First-principles data

1. Si: the Si(001) surface with 1 Ge and 2 Si added, structure d14b3b: PBEsol energy relative to the starting structure -0.44 eV